TcCrF6 [C2/m, no. 12] by r2SCAN+U shifted to the HSE06 gap → static index of refraction (electronic only) 1.97, optical dielectric constant 3.87, index of refraction n for 589 nm light 2.47, long-wavelength birefringence 0.225, Δn at 589 nm 0.768, photon energy hν at the 1 per micron onset of direct absorption 1.76 eV
SrHfP2O8 [C2/m, no. 12] by r2SCAN shifted to the HSE06 gap → static index of refraction (electronic only) 1.66, optical dielectric constant 2.77, index of refraction n for 589 nm light 1.68, long-wavelength birefringence 0.039, Δn at 589 nm 0.041, Abbe's number 64